Computed values

- OSZn2 (Pmmn): HSE06 density 5.447 g/cm3, mean nearest-neighbour distance 2.102 Å, lattice parameter a 3.552 Å, b 4.052 Å, unit cell dimension c 7.576 Å, mean nearest-neighbour distance of Zn 2.025 Å